r2SCAN molecular dynamics run on hydrogen-terminated Si0.5Ge0.5 (100)-(2×1) with singly capped dimer atoms, modified by adding 0.8 × 10¹⁴ cm⁻² of HF, recoil ejection of SiHF from the surface, single 7.019 eV recoil event, entire SiHF fragment knocked perpendicularly away from the surface, initially held by 2 Si–Si bonds with its Si atom 1.47 Å lower than the highest atom, lateral cell area 1.22 nm², 0 K finished: force pulling the SiHF back (at 10.3 fs) = 2.92 eV/Å, force pulling the SiHF back (at 20.8 fs) = 3.57 eV/Å, force pulling the SiHF back (at 34.3 fs) = 3.32 eV/Å, force pulling the SiHF back (at 52.3 fs) = 2.67 eV/Å, force pulling the SiHF back (at 79.3 fs) = 0.52 eV/Å, force pulling the SiHF back (at 115.3 fs) = 0.06 eV/Å